First-principles data

formula & space group & case & functional & enthalpy of formation [eV/atom] \\
\hline
W₄KP₅ & No. 194 & ISPIN = 1 & DFT-PBE & -0.40 \\
AgAuCd2 & Fm-3m & - & DFT-PBE & -0.14 \\
LiHf2Os3Si3 & Amm2 & - & DFT-PBEsol & -0.64 \\
RhTh₃ & No. 62 & - & DFT (r2SCAN) & -0.47 \\
K2BeZnP2 & Pmmn & - & r²SCAN+rVV10 & -0.56 \\
Sr2FeTiO6 & P4/mmm & - & r²SCAN+U & -2.84 \\
Sn₃ZrS₆ & No. 6 & - & r²SCAN+rVV10 & -0.84 \\
GaPtLa & No. 62 & - & DFT (r2SCAN) & -1.12 \\